{"compound": "ordered Rb₀.₅K₀.₅CdF₃", "space_group": "P4/mmm", "method": "HSE06@PBE", "calculated bandgap [eV]": 5.04}